Calculated properties

According to DFT-r2SCAN, W at an interstitial site in 4H-silicon carbide (P6₃mc) has a d_min(W–C), q = +4 of 1.87 Å, a d_min(W–C), q = +3 of 1.99 Å, a d_min(W–C), q = +2 of 2.09 Å, a d_min(W–C), q = +1 of 2.19 Å and a d_min(W–C), q = 0 of 2.20 Å.